DFT results

* Si3Ge3N8 [Pm, No. 6], ε_biax = +1% in the (001) plane, all other strains zero: HSE06@PBE theoretical energy gap 4.34 eV
* In2Ga2Se3Te [P3m1, No. 156], +0.75% [1-100]/[0001] shear strain: r²SCAN+D3(BJ) theoretical energy gap 0.22 eV
* AlTaO4 [Pbcn], +1% biaxial strain in the (001) plane: HSE06 theoretical energy gap 4.89 eV
* Au9Ag2CuIn3 [P3m1, No. 156], external pressure of 6 GPa: PBE theoretical energy gap 0.00 eV
* Pt [Fm-3m], at 12 GPa: PBEsol theoretical energy gap 0.00 eV [experimental value: Pt (Fm-3m) at ambient pressure: band gap = 0 eV (a metal, no gap)]
* InGa2AlAs4 [Cm, No. 8], with the lattice vectors of InGa2AlP4: HSE06@PBE theoretical energy gap 1.76 eV
* AlB2-type LuB2 [P6/mmm], -1.5% biaxial strain in the (0001) plane: rSCAN theoretical energy gap 0.00 eV
* Sc2Al [P63/mmc, No. 194]: LDA (VWN) theoretical energy gap 0.00 eV
* YScAlN3 [P3m1, No. 156]: PBEsol theoretical energy gap 0.22 eV
* Cs2AgScF6 [Fm-3m, No. 225], with the lattice vectors of Cs2AgGaF6: HSE06 theoretical energy gap 5.71 eV
* Au2O3I [R-3m, No. 166]: SCAN theoretical energy gap 0.00 eV
* Pb2STe [R-3m], +0.5% biaxial strain in the (11-20) plane: optB88-vdW theoretical energy gap 0.70 eV
* InGaS2 [P-6m2, No. 187], -3.6% [0001] uniaxial strain: HSE06@PBE theoretical energy gap 1.50 eV
* B3 zirconium carbide: HSE06@PBE theoretical energy gap 1.15 eV
* fluorite calcium fluoride: LDA theoretical energy gap 7.36 eV [experimental value: band gap = 12.0 eV (298 K)]
* double perovskite Ba2ScNbO6: HSEsol theoretical energy gap 4.22 eV
* 1T-tin diselenide: HSE06 (remark: doubtful: the step to a band edge, which was taken from another method's bands, may not hold here) theoretical energy gap 0.79 eV [experimental value: band gap = 0.97 eV (CdI2 type, single crystal, 300 K, indirect, forbidden transitions, optical absorption edge)]
* LiAuI4 [P21/c, No. 14]: LDA theoretical energy gap 0.44 eV
* W3MoSe6Te2 [Pm, No. 6], -0.8% (001) biaxial strain: HSE06@PBE theoretical energy gap 1.20 eV
* Ca6MnN5 [P63/mcm, No. 193], moments aligned ferromagnetically: PBE theoretical energy gap 0.80 eV
* NbW6 [Fmmm, No. 69], -1% [001] uniaxial strain: PBE theoretical energy gap 0.00 eV
* Pb3SnTi2O9 [P4/mmm, No. 123]: HSE06 theoretical energy gap 2.92 eV
* CuSnO2, sheet, +0.8% in-plane biaxial strain: PBE theoretical energy gap 0.00 eV
* In5PAs4 [Cm, No. 8]: WC theoretical energy gap 0.00 eV
* 10H-SiC [P3m1], -1% uniaxial strain along [1-100]: PBE0@PBE theoretical energy gap 3.45 eV [experimental value: unstrained SiC (6H): band gap = 3.0 eV (indirect, approximate)]
* GaPN2O [Cm, No. 8], +3% (001) biaxial strain: HSE06@PBE theoretical energy gap 4.49 eV
* SrNbO3 [Pm-3m, No. 221], external pressure of 10 GPa: r²SCAN theoretical energy gap 0.00 eV
* In2TeSe [R3m, No. 160], external pressure of 2 GPa: PBE+D3(BJ) (remark: doubtful: the gap is so narrow that the bands may be crossed or inverted) theoretical energy gap 0.13 eV
* MgZnO2 [Cm, No. 8]: HSE06@PBE theoretical energy gap 3.64 eV [experimental value: Mg0.5Zn0.5O (alloy): band gap = 4.5 eV (film)]
* Ti3NbCo12 [Cmmm, No. 65], -0.75% (010) biaxial strain: LDA theoretical energy gap 0.00 eV
* barium monogermanide (BaGe) [Cmcm, No. 63], with the lattice vectors of BaPb: rSCAN theoretical energy gap 0.00 eV
* AlB4N3As2 [Cm, No. 8], external pressure of 2 GPa: r²SCAN+D3(BJ) theoretical energy gap 0.57 eV